First-principles data

According to ωB97X-D3(BJ), gaseous Hf(NHMe)(NMe2)3⁺ (doublet, cation of: tris(dimethylamido)(methylamido)hafnium) has a zero-point energy of 8.149 eV.